Task: estimate the HSE06 on r2SCAN geometries result for an O atom (bonded to 2 In and 1 Ga; 2.83 Å from the defect) at an O vacancy holding two H (charge 0; as two H on metals; the missing O was bonded to 1 In, 1 Ga and 1 Zn; nearest metals Ga at 1.8 Å, Zn at 2.2 Å, In at 2.3 Å, Zn at 2.8 Å and Ga at 3.6 Å) in a-InGaZnO4 (remark: such values missed their lab check; a learned potential made the glass; includes a lasting rearrangement of the glass).
Answer: ¹⁷O quadrupolar coupling constant C_Q 4.98 MHz